PBEsol predicts that Zr-site Sb in a sheet of TiZrNTe2 (1/7 substitution) has a density of electronic states g(E) within roughly 0.4 eV on either side of the Fermi level of 0.456 states/eV per atom.
PBE gives InGaS3(10-10) (space group No. 155) (5.5 Å thick film) (remark: doubtful: it includes the strain energy of another functional's geometry) a surface energy σ of 0.05 J m⁻².
PBE predicts that HfNb5N6 (space group No. 12) has a calculated band gap of 0.00 eV.
PBEsol gives ZnSiS3(010) (space group No. 9) (16.7 Å thick film) a surface energy σ of 0.51 J m⁻².
PBE predicts that Nb substituting for Mo in W5Mo2 (space group I4/mmm) (25% Nb) has a density of electronic states g(E) within roughly 0.4 eV on either side of the Fermi level of 0.477 states/eV per atom.
GFN1-xTB (tight binding) gives ordered Sn0.125Si0.375Ge0.5 (space group No. 215) a mixing enthalpy with respect to F-43m SiGe and F-43m SnGe of -25.58 meV/atom.
r²SCAN predicts that the (100) facet of lautite (CuAsS) (space group No. 62) (5.6 Å thick film) has an ionization energy of 4.63 eV.
PBEsol gives Si3Ge2Sn (space group No. 156) an a-axis length of 4.021 Å, a c-axis lattice parameter of 9.912 Å, a mass density of 4.166 g cm⁻³, a mean nearest-neighbour distance of 2.430 Å and a shortest distance between non-H atoms of 2.355 Å.
HSE06@PBE predicts that ordered Sn0.5Ge0.5O2(001) (space group No. 14) (7.5 Å thick film) has an EA of 6.60 eV.
PET-OMat-S (machine-learned potential) gives ordered Cd0.75Hg0.25Te(010) (space group No. 8) (9.2 Å thick film) a surface energy σ of 0.13 J m⁻².
HSE06@PBE predicts that SnCSi22 (space group No. 38) has a calculated band gap of 0.92 eV.
AM05 predicts that Nb6C5N (space group No. 162) has a cell volume per atom of 11.0 A^3/atom.